amorphous InGaZnO4 of low density (5.53 g/cm³), O atom (bonded to 2 Ga and 1 Zn at 1.83 to 2.09 Å), defect-free, quenched sample 3 by LAK on r2SCAN geometries (remark: such values missed their lab check; a learned potential made the glass) -> NQCC C_Q for ¹⁷O 3.54 MHz
a-InGaO (In:Ga = 2:1), O atom (of a hydroxyl; neighbours Ga at 1.91 Å (which has 5 O), In at 2.32 Å (6 O); H at 0.973 Å; 0.97 Å from the defect) at interstitial H (charge +1; as a hydroxyl; nearest metals Ga at 2.4 Å, In at 2.7 Å, Ga at 2.8 Å, Ga at 3.0 Å and In at 3.2 Å) by r²SCAN (remark: such values missed their lab check; a learned potential made the glass) -> NQCC C_Q for ¹⁷O 7.31 MHz, electric-field-gradient (EFG) asymmetry η 0.67
amorphous In-Ga-Zn oxide (In:Ga:Zn = 4:2:3), O atom (bonded to 1 In, 1 Ga and 1 Zn; 3.19 Å from the defect) at an O vacancy holding one H (charge -1; as H on metal; the missing O was bonded to 3 In; nearest metals In at 1.7 Å, In at 2.1 Å, In at 2.3 Å, Ga at 3.0 Å and Zn at 3.1 Å) by r²SCAN (remark: such values missed their lab check; a learned potential made the glass; it may ionize in a larger cell; metals trap two of the electrons, and in HSE06 such forms are almost never as stable as charge +1; the sign means little, as η is near 1) -> NQCC C_Q for ¹⁷O 4.62 MHz, electric-field-gradient (EFG) asymmetry η 1
amorphous 2:1:1 indium-gallium-zinc oxide, O atom (bonded to 2 In and 1 Ga at 1.86 to 2.18 Å), undefected host, quenched structure no. 6 by r²SCAN (remark: such values missed their lab check; a learned potential made the glass) -> NQCC C_Q for ¹⁷O 4.95 MHz, electric-field-gradient (EFG) asymmetry η 0.81
amorphous 3:2:1 indium-gallium-zinc oxide, O atom (bonded to 2 In and 2 Ga; 2.57 Å from the defect) at interstitial H (charge -1; as H on metal; nearest metals In at 1.7 Å, In at 2.0 Å, Ga at 2.6 Å, Ga at 2.7 Å and Ga at 3.5 Å) by LAK on r2SCAN geometries (remark: such values missed their lab check; a learned potential made the glass; usually not the lowest form at this charge) -> NQCC C_Q for ¹⁷O -2.80 MHz
amorphous 1:1:2 indium-gallium-zinc oxide, O atom (bonded to 3 In and 1 Zn at 2.03 to 2.33 Å), undefected host, quenched structure no. 4 by r²SCAN (remark: such values missed their lab check; a learned potential made the glass) -> NQCC C_Q for ¹⁷O -3.41 MHz, electric-field-gradient (EFG) asymmetry η 0.75
amorphous 3:1:1 indium-gallium-zinc oxide, O atom (bonded to 1 Ga and 2 Zn; 2.73 Å from the defect) at an O vacancy holding one H (charge +1; as H on metal; the missing O was bonded to 1 In and 3 Zn; nearest metals In at 2.0 Å, Zn at 2.1 Å, Zn at 2.2 Å, Zn at 2.7 Å and Zn at 3.2 Å) by r²SCAN (remark: such values missed their lab check; a learned potential made the glass; the sign means little, as η is near 1) -> NQCC C_Q for ¹⁷O 4.25 MHz, electric-field-gradient (EFG) asymmetry η 0.97
a-GaZnO (Ga:Zn = 1:1), O atom (bonded to 1 Ga and 3 Zn; 3.01 Å from the defect) at interstitial H (charge -1; as H on metal; nearest metals Ga at 1.6 Å, Zn at 2.4 Å, Ga at 3.0 Å, Ga at 3.2 Å and Zn at 3.3 Å) by r²SCAN (remark: such values missed their lab check; a learned potential made the glass; usually not the lowest form at this charge) -> NQCC C_Q for ¹⁷O 3.18 MHz, electric-field-gradient (EFG) asymmetry η 0.85
amorphous 4:1:1 indium-gallium-zinc oxide, O atom (of a hydroxyl; neighbours Zn at 2.08 Å (which has 4 O), In at 2.17 Å (5 O), In at 2.31 Å (5 O); H at 1.009 Å; 1.01 Å from the defect) at interstitial H (charge +1; as a hydroxyl; nearest metals Zn at 2.4 Å, In at 2.5 Å, In at 2.6 Å, In at 2.7 Å and In at 2.7 Å) by LAK on r2SCAN geometries (remark: such values missed their lab check; a learned potential made the glass) -> NQCC C_Q for ¹⁷O -3.86 MHz, electric-field-gradient (EFG) asymmetry η 0.63
amorphous Ga2O3, O atom (bonded to 3 Ga; 3.95 Å from the defect) at interstitial H (charge -1; as H on metal; nearest metals Ga at 1.5 Å, Ga at 2.9 Å, Ga at 2.9 Å, Ga at 3.0 Å and Ga at 3.0 Å) by r²SCAN (remark: such values missed their lab check; a learned potential made the glass; usually not the lowest form at this charge; includes a lasting rearrangement of the glass) -> NQCC C_Q for ¹⁷O 6.36 MHz, electric-field-gradient (EFG) asymmetry η 0.22
amorphous 2:1:3 indium-gallium-zinc oxide, O atom (bonded to 1 In, 1 Ga and 1 Zn; 3.88 Å from the defect) at interstitial H (charge +1; as a hydroxyl; nearest metals Zn at 2.3 Å, Zn at 2.3 Å, Zn at 2.7 Å, Zn at 2.7 Å and Ga at 2.8 Å) by HSE06 on r2SCAN geometries (remark: such values missed their lab check; a learned potential made the glass; the sign means little, as η is near 1) -> NQCC C_Q for ¹⁷O 4.41 MHz
amorphous 5:1:6 indium-gallium-zinc oxide, O atom (bonded to 1 In and 3 Zn; 3.46 Å from the defect) at an O vacancy (charge 0; the missing O was bonded to 2 In and 2 Zn; nearest metals In at 1.4 Å, Zn at 2.2 Å, Zn at 2.6 Å, Zn at 2.6 Å and In at 2.7 Å) by LAK on r2SCAN geometries (remark: such values missed their lab check; a learned potential made the glass) -> NQCC C_Q for ¹⁷O -1.06 MHz
amorphous 3:1:2 indium-gallium-zinc oxide, O atom (bonded to 2 In and 2 Zn at 1.96 to 2.31 Å), undefected host, quenched structure no. 1 by r2SCAN with semicore states (remark: such values missed their lab check; a learned potential made the glass; the sign means little, as η is near 1) -> NQCC C_Q for ¹⁷O -3.10 MHz
amorphous 2:2:1 indium-gallium-zinc oxide, O atom (bonded to 1 In and 3 Ga at 1.86 to 2.29 Å), undefected host, quenched structure no. 1 by LAK on r2SCAN geometries (remark: such values missed their lab check; a learned potential made the glass) -> NQCC C_Q for ¹⁷O -1.66 MHz